Simulation summary

When La1 N4 P1 Zn2 [I-42m] (temperature: 300 K) is calculated with r2SCAN, the intragranular κ_lat along the a axis (grain size 100 nm) is 5.3 W/m·K, the lattice thermal conductivity along the b axis within a single 100 nm grain is 5.3 W/m·K and the κL along c in a single 100 nm grain is 3.8 W/m·K.
We ran r²SCAN+U on Ca2CrTaO6 [P21/c] (at 600 K) and found that its intragranular κ_lat along the a axis (grain size 100 nm) is 2.9 W/m·K, its lattice thermal conductivity along the b axis within a single 100 nm grain is 2.8 W/m·K and its κL along c in a single 100 nm grain is 2.9 W/m·K.
We ran r2SCAN on Ba2Y(BO3)2Cl [P21/m] (at 300 K) and found that its intragranular κ_lat along the a axis (grain size 100 nm) is 1.2 W/m·K, its lattice thermal conductivity along the b axis within a single 100 nm grain is 1.3 W/m·K and its κL along c in a single 100 nm grain is 0.83 W/m·K.
When TaOI2 [C2/m] (at 600 K) is calculated with r²SCAN+rVV10, the intragranular κ_lat along the a axis (grain size 100 nm) is 0.60 W/m·K, the lattice thermal conductivity along the b axis within a single 100 nm grain is 9.4 W/m·K and the κL along c in a single 100 nm grain is 4.2 W/m·K.